Calculated properties

Within ωB97X-D3(BJ), the gas-phase proton-transfer reaction TiH3Cl + H2 → TiH4 + HCl is found to have a length of the newly formed Ti–H bond in the first product of 1.69 Å, a first-product Mayer bond order for the newly created Ti–H bond of 0.97, a net atomic charge of Ti in the first product by Hirshfeld partitioning of 0.57 e, a length of the newly formed H–Cl bond in the second product of 1.28 Å and a H–Cl Mayer bond order in the second product (new bond) of 0.99.
Within ωB97X-D3(BJ), the exchange reaction TiH2Br2(g) + BH3(g) → TiH3Br(g) + BH2Br(g) is found to have a length of the newly formed Ti–H bond in the first product of 1.68 Å, a first-product Mayer bond order for the newly created Ti–H bond of 0.97, a net atomic charge of Ti in the first product by Hirshfeld partitioning of 0.49 e, a length of the newly formed B–Br bond in the second product of 1.89 Å, a B–Br Mayer bond order in the second product (new bond) of 1.34 and a B Hirshfeld charge (product 2) of 0.15 e.